Relaxed structures from a DFT study of H on O's site in a stack of amorphous HfO2 between Ru(0001) electrodes

They can include metastable forms and reference structures, such as a clean host or a free molecule. Learned potentials proposed many of the starting structures, and made any amorphous part.

A periodic cell (Hf43O86Ru75), relaxed in r2SCAN:
204
Lattice="9.7515 0 0 0.3751 9.7442 0 0.8912 0.2495 27.3937" pbc="T T T"
Ru 9.481 0.34 0.026
Ru 2.342 0.977 0.019
Ru 7.592 2.306 0.032
Ru 5.789 4.193 0.006
Ru 8.327 4.826 0.042
Ru 9.089 7.414 0.023
Ru 0.419 2.847 0.097
Ru 3.848 0.512 2.027
Ru 6.456 1.17 2.028
Ru 4.586 3.119 2.022
Ru 2.724 5.094 1.974
Ru 5.334 5.753 1.988
Ru 7.957 6.368 2.038
Ru 0.845 7.009 2.022
Ru 3.478 7.668 1.992
Ru 6.104 8.322 1.993
Ru 1.604 9.615 2.048
Ru 9.092 1.803 2.119
Ru 1.968 2.465 2.122
Ru 7.23 3.758 2.128
Ru 9.855 4.431 2.1
Ru 8.711 8.963 2.054
Ru 9.464 0.294 4.22
Ru 2.354 0.947 4.208
Ru 4.973 1.605 4.178
Ru 7.592 2.229 4.2
Ru 0.466 2.906 4.205
Ru 3.089 3.601 4.172
Ru 5.698 4.244 4.154
Ru 8.355 4.876 4.188
Ru 1.243 5.527 4.193
Ru 3.838 6.166 4.176
Ru 6.458 6.823 4.184
Ru 9.106 7.467 4.199
Ru 1.975 8.107 4.202
Ru 4.599 8.756 4.179
Ru 7.211 9.404 4.188
Ru 6.466 1.19 6.344
Ru 1.968 2.483 6.311
Ru 4.582 3.145 6.289
Ru 7.187 3.766 6.264
Ru 9.84 4.43 6.324
Ru 2.714 5.086 6.341
Ru 7.971 6.359 6.306
Ru 3.458 7.685 6.344
Ru 6.063 8.341 6.348
Ru 3.831 0.514 6.355
Ru 9.085 1.825 6.361
Ru 5.333 5.738 6.355
Ru 0.838 7.04 6.381
Ru 8.694 8.977 6.38
Ru 1.578 9.628 6.363
Ru 3.138 3.575 8.332
Ru 8.3 4.839 8.301
Ru 4.976 1.706 8.368
Ru 7.555 2.315 8.386
Ru 0.536 2.892 8.366
Ru 5.697 4.217 8.365
Ru 6.505 6.845 8.426
Ru 9.059 7.42 8.417
Ru 1.96 8.138 8.42
Ru 7.108 9.496 8.429
Ru 9.442 0.278 8.479
Ru 2.346 1 8.455
Ru 1.196 5.514 8.47
Ru 3.805 6.16 8.492
Ru 4.538 8.759 8.45
O 1.631 2.217 10.179
O 7.709 7.111 10.297
O 6.401 0.426 10.543
O 8.649 3.408 10.479
O 1.206 5.311 10.693
O 9.286 0.23 10.769
Hf 8.88 5.443 10.871
O 3.613 5.975 10.869
Hf 5.569 6.344 10.905
Hf 2.003 7.293 11.02
Hf 4.427 0.214 11.168
Hf 2.773 3.818 11.216
Hf 8.114 8.872 11.302
Hf 9.745 2.084 11.377
O 6.858 4.994 11.588
O 4.021 2.127 11.652
O 5.871 8.118 11.789
O 2.954 9.006 11.774
O 9.743 7.35 11.866
O 1.237 3.278 12.431
O 9 5.018 12.932
O 3.623 4.238 12.973
O 4.617 0.223 13.302
O 2.246 6.945 13.256
O 7.807 9.251 13.295
O 9.229 1.732 13.433
O 5.376 6.113 13.389
Hf 7.049 4.84 13.558
Hf 4.404 2.362 13.796
O 6.29 3.058 13.796
Hf 10.004 6.571 13.842
Hf 6.055 8.091 13.88
Hf 2.742 9.202 13.855
O 2.332 1.496 13.961
O 7.697 6.763 14.346
O 10.477 8.71 14.444
Hf 0.914 2.856 14.465
Hf 3.575 5.741 14.508
O 1.453 4.933 14.576
O 4.165 7.975 14.733
Hf 8.466 0.458 14.845
O 4.135 3.943 15.301
O 9.006 3.969 15.516
O 4.375 1.371 15.735
O 6.45 8.717 15.816
O 5.632 6.114 15.949
O 9.632 6.651 15.897
O 2.617 9.446 15.941
O 9.915 1.498 16.057
O 7.324 1.456 16.176
O 2.514 6.391 16.368
O 1.938 3.179 16.496
O 8.915 8.887 16.502
Hf 0.855 5.014 16.643
Hf 7.531 7.032 16.575
Hf 4.565 9.212 16.595
Hf 1.201 8.266 16.695
Hf 4.039 2.933 17.012
Hf 7.967 3.217 17.104
O 5.448 6.72 17.289
O 7.63 5.233 17.559
O 5.979 3.273 17.758
Hf 7.797 9.906 17.932
Hf 0.966 1.864 17.972
O 3.455 8.303 18.008
O 5.4 0.416 18.054
O 9.852 3.802 18.116
O 3.852 4.639 18.164
O 0.866 6.431 18.239
O 3.008 1.647 18.345
O 1.008 9.546 18.282
O 7.528 7.973 18.42
O 8.458 1.828 18.528
Hf 2.947 6.468 18.59
Hf 5.855 5.057 18.809
Hf 4.391 0.83 19.785
O 4.4 6.19 20.027
Hf 9.668 5.422 20.09
O 7.305 6.02 20.071
O 8.549 9.671 20.071
O 1.815 4.844 20.18
O 2.296 7.506 20.239
Hf 10.712 8.997 20.319
O 10.398 1.557 20.423
O 8.427 3.839 20.366
O 5.539 8.763 20.378
O 9.461 7.408 20.548
O 5.58 4.069 20.568
Hf 7.414 7.97 20.647
O 6.167 1.449 20.718
O 3.219 9.722 20.785
Hf 8.299 1.903 20.852
O 3.678 2.427 20.972
Hf 3.441 4.515 21.301
Hf 4.019 7.782 21.367
Hf 7 4.956 21.868
Hf 2.052 1.444 22.109
O 5.979 6.839 22.1
O 8.997 5.502 22.237
O 1.249 9.339 22.286
Hf 5.388 2.345 22.384
O 3.1 6.155 22.43
O 7.354 3.007 22.48
O 2.12 3.45 22.691
O 7.702 8.553 22.687
O 8.789 1.164 22.779
O 4.943 4.233 22.9
O 4.012 1.088 23.059
O 4.11 8.295 23.353
Hf 9.408 9.003 23.626
O 10.476 7.277 23.791
O 7.081 5.37 23.991
Hf 6.305 7.485 24.058
O 1.773 1.3 24.178
Hf 9.235 5.736 24.265
Hf 2.733 6.833 24.288
Hf 8.083 2.192 24.424
O 9.463 3.643 24.363
O 6.069 2.352 24.487
Hf 1.745 3.255 24.764
Hf 3.906 9.893 24.793
Hf 5.484 4.349 24.983
O 4.712 6.308 25.009
O 8.144 7.418 25.004
O 1.59 5.339 25.066
O 8.536 0.37 25.231
O 5.733 9.067 25.214
O 3.662 3.626 25.253
O 2.545 8.531 25.353
Ru 5.88 1.887 27.333
Ru 2.03 5.698 27.317
Ru 4.738 6.385 27.269
Ru 7.45 7.041 27.274
Ru 5.528 9.025 27.307
Ru 8.181 9.709 27.322
Ru 3.905 3.757 27.357
Ru 2.834 8.38 27.381

A periodic cell (HHf43O85Ru75), relaxed in HSE06:
204
Lattice="9.7515 0 0 0.3751 9.7442 0 0.8912 0.2495 27.3937" pbc="T T T"
Ru 3.001 3.513 0.004
Ru 1.938 8.156 0.024
Ru 9.463 0.363 0.074
Ru 2.33 0.983 0.062
Ru 7.571 2.322 0.074
Ru 0.406 2.859 0.134
Ru 5.787 4.202 0.057
Ru 8.306 4.842 0.077
Ru 9.066 7.411 0.063
Ru 3.831 0.52 2.045
Ru 6.448 1.184 2.047
Ru 4.571 3.132 2.039
Ru 2.706 5.102 1.985
Ru 5.319 5.768 2.003
Ru 7.94 6.371 2.048
Ru 0.831 7.02 2.032
Ru 3.459 7.677 2.012
Ru 6.089 8.334 2.021
Ru 9.074 1.819 2.133
Ru 1.95 2.471 2.141
Ru 9.834 4.44 2.11
Ru 8.692 8.971 2.072
Ru 1.591 9.626 2.063
Ru 7.217 3.757 2.188
Ru 5.665 4.273 4.145
Ru 9.45 0.305 4.21
Ru 2.346 0.946 4.199
Ru 4.963 1.605 4.176
Ru 7.588 2.214 4.197
Ru 0.443 2.909 4.194
Ru 3.069 3.623 4.157
Ru 8.345 4.893 4.18
Ru 1.229 5.541 4.18
Ru 3.828 6.163 4.169
Ru 6.437 6.827 4.178
Ru 9.097 7.466 4.189
Ru 1.947 8.117 4.194
Ru 4.584 8.772 4.175
Ru 7.188 9.414 4.179
Ru 4.564 3.148 6.248
Ru 7.164 3.77 6.23
Ru 3.811 0.508 6.336
Ru 6.45 1.192 6.317
Ru 9.074 1.826 6.326
Ru 1.957 2.492 6.281
Ru 9.817 4.432 6.298
Ru 2.693 5.095 6.302
Ru 5.313 5.746 6.314
Ru 7.95 6.36 6.282
Ru 0.822 7.043 6.346
Ru 3.44 7.685 6.304
Ru 6.038 8.346 6.327
Ru 1.557 9.631 6.331
Ru 8.669 8.983 6.351
Ru 8.27 4.844 8.241
Ru 4.978 1.741 8.314
Ru 7.526 2.327 8.326
Ru 0.544 2.886 8.318
Ru 3.119 3.593 8.261
Ru 5.674 4.19 8.284
Ru 1.951 8.144 8.344
Ru 9.427 0.271 8.424
Ru 2.301 1.015 8.393
Ru 1.17 5.503 8.422
Ru 6.52 6.875 8.391
Ru 9.024 7.422 8.365
Ru 4.52 8.73 8.42
Ru 7.078 9.507 8.384
Ru 3.752 6.15 8.463
O 1.551 2.161 10.141
O 7.694 7.101 10.206
O 8.557 3.396 10.449
O 6.398 0.401 10.521
O 1.148 5.284 10.636
O 9.224 0.173 10.709
Hf 8.815 5.412 10.81
O 3.557 5.892 10.754
Hf 5.489 6.365 10.825
Hf 1.972 7.262 10.879
Hf 4.407 0.12 11.022
Hf 2.681 3.728 11.103
Hf 9.643 2.031 11.284
Hf 8.065 8.808 11.277
O 6.763 4.996 11.474
O 3.968 2.03 11.554
O 2.958 8.932 11.725
O 9.725 7.342 11.777
O 5.9 8.11 11.772
O 1.095 3.275 12.344
O 3.492 4.075 12.973
O 8.787 5.186 12.952
O 2.202 6.906 13.105
O 5.204 6.095 13.157
O 4.533 0.135 13.309
O 9.193 1.644 13.371
O 7.843 8.995 13.373
Hf 6.829 4.796 13.458
Hf 4.378 2.27 13.644
O 6.252 2.941 13.592
Hf 10.048 6.592 13.725
Hf 2.795 9.156 13.786
O 2.309 1.443 13.871
Hf 5.959 8.008 13.883
Hf 0.902 2.823 14.352
Hf 3.448 5.7 14.36
O 10.523 8.651 14.434
O 1.406 4.93 14.466
O 7.131 6.462 14.712
O 4.098 7.796 14.671
Hf 8.496 0.402 14.814
O 4.49 4.259 15.312
O 9.079 3.849 15.49
O 4.424 1.528 15.63
O 9.566 6.615 15.754
O 10.004 1.405 15.946
O 6.304 8.651 15.887
O 2.661 9.417 15.934
O 7.403 1.418 16.166
O 2.067 3.206 16.297
O 2.464 6.34 16.29
O 8.916 8.83 16.503
Hf 0.82 4.993 16.56
Hf 1.214 8.19 16.623
Hf 4.584 9.47 16.65
Hf 7.585 7.017 16.68
Hf 4.143 3.113 16.897
Hf 8.056 3.186 17.116
O 5.673 6.409 17.342
H 4.981 7.103 17.461
O 7.826 5.203 17.589
Hf 1.105 1.782 17.749
O 6.06 3.321 17.747
O 3.788 8.065 17.881
O 10.02 3.649 17.985
Hf 7.877 9.902 17.967
O 5.513 0.493 18.093
O 3.164 1.535 18.14
O 0.863 6.452 18.156
O 1.123 9.489 18.237
O 3.861 4.584 18.272
O 8.573 1.792 18.501
O 7.555 7.999 18.496
Hf 2.906 6.38 18.653
Hf 5.957 5.036 18.895
Hf 4.469 0.883 19.816
O 7.373 6.041 20.148
O 4.421 6.18 20.074
O 8.598 9.706 20.1
O 1.858 4.952 20.19
O 2.36 7.586 20.181
O 8.496 3.847 20.337
Hf 9.68 5.482 20.304
Hf 1.012 9.066 20.335
O 5.586 8.811 20.421
O 10.432 1.53 20.526
O 9.508 7.474 20.614
O 5.63 4.078 20.662
Hf 7.451 8.01 20.714
O 6.223 1.478 20.766
O 3.274 9.765 20.777
Hf 8.368 1.931 20.9
O 3.716 2.457 20.972
Hf 3.47 4.542 21.361
Hf 4.058 7.808 21.388
Hf 7.024 4.996 21.96
Hf 2.114 1.468 22.146
O 6.009 6.882 22.142
O 9.032 5.512 22.299
O 1.322 9.319 22.325
Hf 5.442 2.388 22.428
O 3.096 6.21 22.447
O 7.411 3.044 22.514
O 2.163 3.473 22.705
O 8.825 1.187 22.824
O 7.759 8.544 22.759
O 4.965 4.268 22.956
O 4.066 1.116 23.084
O 4.145 8.319 23.383
Hf 9.471 9.039 23.656
O 10.458 7.283 23.915
O 7.102 5.401 24.046
Hf 6.307 7.516 24.132
O 1.818 1.333 24.199
Hf 2.757 6.873 24.33
O 9.506 3.669 24.389
Hf 8.131 2.213 24.504
O 6.12 2.39 24.512
Hf 9.238 5.756 24.464
Hf 1.777 3.279 24.833
Hf 3.93 9.931 24.838
Hf 5.506 4.369 25.052
O 1.661 5.356 25.121
O 4.72 6.327 25.06
O 8.098 7.413 25.151
O 8.587 0.373 25.271
O 3.701 3.619 25.306
O 5.739 9.095 25.274
O 2.583 8.561 25.392
Ru 2.015 5.699 27.344
Ru 4.72 6.399 27.306
Ru 7.446 7.064 27.315
Ru 5.872 1.905 27.387
Ru 5.508 9.039 27.356
Ru 8.181 9.729 27.37

A periodic cell (HHf43O85Ru75), relaxed in HSE06:
204
Lattice="9.7515 0 0 0.3751 9.7442 0 0.8912 0.2495 27.3937" pbc="T T T"
Ru 4.998 1.62 -0.001
Ru 3.006 3.479 0.013
Ru 1.95 8.124 0.04
Ru 9.485 0.323 0.09
Ru 2.34 0.946 0.077
Ru 7.583 2.282 0.08
Ru 0.421 2.824 0.146
Ru 5.795 4.156 0.056
Ru 8.324 4.791 0.098
Ru 9.088 7.376 0.07
Ru 6.469 1.143 2.048
Ru 4.589 3.093 2.042
Ru 2.725 5.063 1.996
Ru 5.34 5.724 2.01
Ru 0.85 6.981 2.048
Ru 3.48 7.636 2.019
Ru 6.106 8.29 2.016
Ru 3.851 0.479 2.052
Ru 9.091 1.782 2.142
Ru 9.856 4.397 2.125
Ru 7.958 6.334 2.057
Ru 8.71 8.923 2.075
Ru 1.613 9.586 2.075
Ru 1.969 2.432 2.154
Ru 7.241 3.712 2.175
Ru 5.702 4.223 4.149
Ru 9.468 0.257 4.213
Ru 2.374 0.901 4.202
Ru 4.987 1.552 4.177
Ru 7.596 2.186 4.209
Ru 0.469 2.867 4.208
Ru 3.092 3.579 4.17
Ru 8.362 4.843 4.2
Ru 1.263 5.501 4.183
Ru 3.858 6.11 4.179
Ru 6.464 6.778 4.179
Ru 9.114 7.419 4.204
Ru 1.961 8.072 4.207
Ru 4.609 8.728 4.18
Ru 7.21 9.368 4.181
Ru 3.834 0.452 6.332
Ru 6.47 1.126 6.319
Ru 9.102 1.771 6.321
Ru 1.987 2.432 6.28
Ru 4.597 3.095 6.259
Ru 7.188 3.729 6.277
Ru 9.848 4.394 6.312
Ru 2.715 5.049 6.31
Ru 5.349 5.69 6.324
Ru 7.974 6.308 6.304
Ru 0.843 6.989 6.349
Ru 3.472 7.64 6.299
Ru 6.062 8.279 6.331
Ru 1.58 9.581 6.334
Ru 8.697 8.935 6.356
Ru 5.002 1.668 8.312
Ru 7.5 2.254 8.308
Ru 0.587 2.856 8.312
Ru 3.145 3.532 8.252
Ru 5.683 4.128 8.301
Ru 8.359 4.662 8.335
Ru 1.983 8.1 8.336
Ru 9.451 0.202 8.433
Ru 2.316 0.954 8.408
Ru 1.221 5.457 8.417
Ru 6.538 6.809 8.389
Ru 9.043 7.394 8.365
Ru 4.538 8.683 8.401
Ru 7.11 9.426 8.374
Ru 3.814 6.095 8.462
O 1.539 2.107 10.119
O 8.68 3.545 10.237
O 7.659 7.136 10.211
O 6.412 0.291 10.448
O 1.198 5.283 10.586
O 3.637 5.874 10.714
O 9.147 0.224 10.797
Hf 8.841 5.525 10.906
Hf 2.068 7.266 10.882
Hf 5.566 6.37 10.969
Hf 4.433 0.182 11.107
Hf 2.715 3.728 11.097
Hf 9.606 2.098 11.26
O 6.863 4.977 11.483
Hf 8.052 8.77 11.494
O 4.033 2.109 11.588
O 9.864 7.361 11.637
O 2.975 8.986 11.675
O 5.823 8.19 11.796
O 1.168 3.221 12.294
O 3.478 4.181 12.92
O 9.014 4.943 12.925
O 5.245 6.1 13.105
O 2.204 7.004 13.131
O 7.877 7.136 13.06
O 4.461 0.208 13.32
O 9.17 1.792 13.375
O 7.61 9.538 13.397
Hf 7.01 4.903 13.537
Hf 4.371 2.399 13.728
O 6.231 3.119 13.677
Hf 9.957 6.666 13.678
Hf 2.848 9.224 13.762
O 2.292 1.53 13.915
Hf 6.125 7.987 13.901
Hf 0.875 2.907 14.34
Hf 3.455 5.763 14.329
O 10.42 8.744 14.4
O 1.407 4.992 14.481
O 4.184 7.845 14.688
Hf 8.455 0.542 14.829
O 6.717 6.193 15.114
O 4.236 4.15 15.268
O 9.004 3.952 15.52
O 4.38 1.513 15.69
O 9.455 6.665 15.72
O 6.389 8.646 15.891
O 2.648 9.423 15.857
O 9.969 1.515 15.999
O 7.339 1.505 16.207
O 2.386 6.487 16.282
O 1.965 3.283 16.412
Hf 0.791 5.072 16.543
O 8.872 8.919 16.526
Hf 1.15 8.308 16.563
Hf 4.586 9.338 16.551
Hf 7.545 7.048 16.748
Hf 4.047 3.087 16.942
Hf 7.975 3.272 17.133
H 5.714 6.618 17.568
O 7.71 5.265 17.714
O 5.98 3.367 17.754
Hf 1.009 1.91 17.857
O 3.687 8.234 17.935
Hf 7.42 0.228 17.962
O 5.406 0.505 18.048
O 9.899 3.821 18.058
O 3.898 4.789 18.109
O 10.551 6.488 18.163
O 1.093 9.57 18.225
O 3.043 1.732 18.276
O 8.497 1.871 18.525
O 7.481 8.072 18.529
Hf 2.909 6.531 18.58
Hf 5.868 5.105 18.878
Hf 4.397 0.901 19.779
Hf 9.642 5.503 20.058
O 7.297 6.092 20.149
O 4.348 6.222 20.071
O 8.569 9.742 20.11
O 1.798 4.943 20.173
O 2.302 7.605 20.189
Hf 10.709 9.087 20.29
O 8.442 3.904 20.38
O 5.537 8.845 20.446
O 10.392 1.588 20.478
O 9.465 7.473 20.545
O 5.562 4.128 20.648
O 6.168 1.522 20.712
Hf 7.411 8.04 20.711
O 3.218 9.79 20.769
Hf 8.318 1.972 20.877
O 3.663 2.489 20.978
Hf 3.402 4.586 21.346
Hf 4.004 7.84 21.384
Hf 7.001 5.021 21.926
Hf 2.06 1.488 22.123
O 5.964 6.903 22.159
O 8.976 5.578 22.296
O 1.267 9.362 22.285
Hf 5.378 2.414 22.383
O 7.347 3.056 22.501
O 3.05 6.233 22.457
O 2.104 3.491 22.721
O 8.804 1.231 22.81
O 7.739 8.558 22.777
O 4.895 4.276 22.958
O 4.021 1.13 23.067
O 4.086 8.337 23.394
Hf 9.456 9.08 23.634
O 10.447 7.333 23.921
O 7.055 5.391 24.034
Hf 6.288 7.51 24.133
O 1.778 1.333 24.195
Hf 9.203 5.768 24.325
Hf 2.725 6.884 24.34
O 9.454 3.684 24.413
Hf 8.071 2.228 24.465
O 6.064 2.39 24.498
Hf 1.737 3.289 24.801
Hf 3.909 9.937 24.812
Hf 5.458 4.362 25.025
O 1.613 5.364 25.12
O 4.692 6.327 25.073
O 8.069 7.369 25.16
O 8.526 0.396 25.253
O 3.657 3.604 25.324
O 5.708 9.088 25.28
O 2.572 8.569 25.423
Ru 4.734 6.361 27.313
Ru 7.466 7.023 27.31
Ru 2.028 5.663 27.351
Ru 5.52 9.006 27.36
Ru 8.189 9.692 27.366

A periodic cell (Hf43O86Ru75), relaxed in HSE06:
204
Lattice="9.7515 0 0 0.3751 9.7442 0 0.8912 0.2495 27.3937" pbc="T T T"
Ru 5.006 1.624 -0.003
Ru 3.014 3.486 0.012
Ru 1.955 8.122 0.043
Ru 9.491 0.333 0.091
Ru 2.348 0.951 0.075
Ru 7.591 2.288 0.082
Ru 5.807 4.167 0.056
Ru 8.33 4.805 0.1
Ru 9.094 7.383 0.075
Ru 0.427 2.831 0.151
Ru 4.595 3.102 2.043
Ru 2.733 5.072 1.998
Ru 5.346 5.734 2.013
Ru 3.485 7.645 2.023
Ru 6.11 8.301 2.024
Ru 3.857 0.489 2.051
Ru 6.472 1.156 2.053
Ru 9.098 1.791 2.147
Ru 9.862 4.407 2.13
Ru 7.966 6.344 2.063
Ru 0.855 6.991 2.053
Ru 8.716 8.934 2.081
Ru 1.62 9.596 2.077
Ru 1.975 2.441 2.155
Ru 7.247 3.726 2.182
Ru 5.703 4.233 4.149
Ru 9.474 0.269 4.216
Ru 2.379 0.913 4.207
Ru 4.986 1.57 4.181
Ru 7.602 2.201 4.209
Ru 0.475 2.882 4.21
Ru 3.099 3.591 4.172
Ru 8.369 4.855 4.2
Ru 1.266 5.512 4.185
Ru 3.859 6.127 4.184
Ru 6.468 6.791 4.183
Ru 9.12 7.433 4.208
Ru 1.969 8.084 4.213
Ru 4.608 8.739 4.178
Ru 7.216 9.382 4.182
Ru 3.835 0.471 6.34
Ru 6.471 1.153 6.309
Ru 9.106 1.792 6.323
Ru 1.993 2.45 6.282
Ru 4.596 3.118 6.274
Ru 7.188 3.752 6.273
Ru 9.85 4.415 6.32
Ru 2.717 5.058 6.318
Ru 5.353 5.709 6.327
Ru 7.983 6.323 6.296
Ru 3.471 7.661 6.317
Ru 6.063 8.298 6.327
Ru 1.585 9.598 6.341
Ru 0.85 7.011 6.357
Ru 8.703 8.948 6.354
Ru 5.013 1.693 8.318
Ru 7.505 2.277 8.298
Ru 0.59 2.878 8.307
Ru 3.145 3.552 8.271
Ru 5.684 4.155 8.312
Ru 8.351 4.686 8.342
Ru 9.462 0.248 8.428
Ru 2.322 0.98 8.414
Ru 1.223 5.487 8.425
Ru 6.544 6.834 8.405
Ru 9.051 7.428 8.388
Ru 1.975 8.115 8.368
Ru 4.551 8.693 8.415
Ru 7.096 9.458 8.365
Ru 3.792 6.132 8.455
O 1.558 2.212 10.136
O 7.755 7.194 10.173
O 8.641 3.582 10.311
O 6.368 0.443 10.458
O 1.196 5.35 10.633
O 9.233 0.315 10.719
O 3.6 5.971 10.785
Hf 5.53 6.416 10.811
Hf 8.884 5.565 10.856
Hf 2.006 7.311 10.96
Hf 4.402 0.21 11.129
Hf 2.743 3.803 11.155
Hf 9.653 2.182 11.287
Hf 8.091 8.926 11.265
O 6.853 5.12 11.53
O 3.987 2.127 11.604
O 9.73 7.398 11.835
O 5.913 8.14 11.759
O 2.959 8.999 11.752
O 1.182 3.296 12.362
O 3.569 4.24 12.93
O 8.97 5.074 12.887
O 2.225 6.962 13.229
O 4.599 0.236 13.259
O 7.796 9.272 13.274
O 9.194 1.762 13.38
O 5.338 6.148 13.384
Hf 7.004 4.894 13.498
O 6.258 3.106 13.701
Hf 4.378 2.384 13.753
Hf 9.989 6.608 13.832
Hf 2.728 9.224 13.832
O 2.316 1.525 13.914
Hf 6.04 8.119 13.869
O 7.669 6.776 14.346
Hf 0.884 2.876 14.406
O 10.468 8.723 14.418
O 1.419 4.949 14.539
Hf 3.535 5.747 14.476
O 4.146 8.006 14.722
Hf 8.473 0.472 14.827
O 4.142 3.958 15.259
O 9.003 3.978 15.504
O 4.366 1.389 15.708
O 6.424 8.722 15.812
O 9.631 6.673 15.889
O 2.594 9.487 15.911
O 9.915 1.518 16.002
O 5.63 6.134 16.003
O 7.328 1.465 16.166
O 2.496 6.36 16.343
O 1.947 3.192 16.457
O 8.919 8.908 16.493
Hf 0.838 5.015 16.62
Hf 7.52 7.041 16.584
Hf 4.541 9.239 16.585
Hf 1.229 8.268 16.706
Hf 4.043 2.96 16.983
Hf 7.966 3.227 17.099
O 5.468 6.723 17.319
O 7.634 5.236 17.568
O 5.977 3.284 17.762
Hf 7.423 0.17 17.927
Hf 0.976 1.868 17.902
O 3.352 8.267 17.913
O 5.385 0.404 18.06
O 9.861 3.77 18.075
O 3.864 4.646 18.165
O 0.863 6.409 18.244
O 3.021 1.664 18.324
O 1 9.567 18.282
O 7.544 7.989 18.427
O 8.462 1.831 18.519
Hf 2.926 6.445 18.611
Hf 5.858 5.066 18.825
Hf 4.401 0.854 19.803
O 4.393 6.201 20.041
O 7.32 6.035 20.1
O 8.546 9.689 20.091
O 1.83 4.873 20.205
Hf 9.675 5.454 20.159
O 2.31 7.542 20.239
Hf 10.72 9.033 20.334
O 8.457 3.854 20.392
O 5.537 8.777 20.398
O 10.389 1.546 20.494
O 5.582 4.094 20.598
O 9.468 7.438 20.578
O 6.164 1.462 20.743
Hf 7.419 7.988 20.671
O 3.232 9.743 20.806
Hf 8.31 1.916 20.877
O 3.687 2.436 21.008
Hf 3.443 4.524 21.348
Hf 4.022 7.789 21.395
Hf 7.003 4.967 21.898
O 5.975 6.849 22.13
Hf 2.071 1.449 22.15
O 8.997 5.523 22.28
O 1.258 9.336 22.318
Hf 5.397 2.349 22.421
O 7.36 3.016 22.502
O 3.095 6.172 22.463
O 2.139 3.452 22.734
O 7.716 8.52 22.734
O 8.765 1.159 22.815
O 4.945 4.231 22.94
O 4.029 1.085 23.1
O 4.108 8.293 23.396
Hf 9.42 9.009 23.651
O 10.466 7.277 23.88
O 7.075 5.369 24.018
Hf 6.299 7.479 24.107
O 1.789 1.304 24.215
Hf 9.221 5.729 24.33
Hf 2.74 6.838 24.337
O 9.479 3.642 24.395
Hf 8.097 2.187 24.474
O 6.089 2.359 24.52
Hf 1.76 3.258 24.82
Hf 3.914 9.89 24.839
Hf 5.491 4.344 25.03
O 1.615 5.338 25.129
O 4.713 6.299 25.069
O 8.109 7.38 25.096
O 8.537 0.354 25.265
O 3.681 3.609 25.318
O 5.723 9.05 25.276
O 2.572 8.521 25.422
Ru 4.744 6.365 27.316
Ru 7.473 7.029 27.315
Ru 2.035 5.669 27.355
Ru 5.53 9.007 27.359
Ru 8.201 9.7 27.368
